First-principles data

the reaction CHC(C)O* → CC(C)O* + H* on Mo(111) by optB88-vdW//rev-vdW-DF2 (remark: not checked against measurements) => ΔE<sub>rxn</sub> (species adsorbed separately) 0.39 eV